Calculated properties

[r²SCAN-D4/SMD//B3LYP-D4] the aqueous cleavage of the Si-Si bond of SiH2(OH)-SiH(SiH3)2 (a cluster model of silicon) by HF, 3 further explicit waters, etchant at 1 mol/L, associative path (remark: this method missed its lab check): activation free energy at 25 °C (largest rise from the reactants or any earlier minimum) = 67.9 kJ/mol, base-10 logarithm of the per-bond Eyring rate in s⁻¹ at 25 °C and an etchant concentration of 1 mol L⁻¹ = 0.9
[r²SCAN-D4/SMD//B3LYP-D4] HF-mediated In–O bond scission in the In2O3 model cluster In(OH)2(H2O)-OIn(OH)2(H2O) in water, 3 further explicit waters, etchant at 1 mol/L, a path on which the metal first binds the new group (remark: this method missed its lab check; the metal has fewer neighbors than in many solids, so may react far more easily than its film; the metal may hold too few waters; ωB97M-V's barriers on metals are below measured ones; forms with a further bridge, which can be much lower, were left out): activation free energy at 25 °C (largest rise from the reactants or any earlier minimum) = 57.7 kJ/mol, base-10 logarithm of the per-bond Eyring rate in s⁻¹ at 25 °C and an etchant concentration of 1 mol L⁻¹ = 2.7
[ωB97M-V/C-PCM//B3LYP-D4] the aqueous oxidation of the Si-Ge bond of SiH(GeH3)(OH)-GeH3 (a cluster model of SiGe) by H2O2, 3 further explicit waters, etchant at 1 mol/L, multistep oxidation (remark: this method missed its lab check; ωB97M-V's barriers for Ge and SiGe are far above those from measured etch rates): activation free energy at 25 °C (largest rise from the reactants or any earlier minimum) = 88.1 kJ/mol, base-10 logarithm of the per-bond Eyring rate in s⁻¹ at 25 °C and an etchant concentration of 1 mol L⁻¹ = -2.6
[PBE0-D3(BJ)/SMD//B3LYP-D4] the aqueous oxidation of the Si-H bond of Si(OSiH3)3-H (a cluster model of silicon's native oxide) by H2O2 with HCl, 3 further explicit waters, etchant at 1 mol/L, its parts already together, multistep oxidation (remark: this method missed its lab check): activation free energy at 25 °C (largest rise from the reactants or any earlier minimum) = 111.7 kJ/mol, base-10 logarithm of the per-bond Eyring rate in s⁻¹ at 25 °C and a pre-associated etchant concentration of 1 mol L⁻¹ = -6.8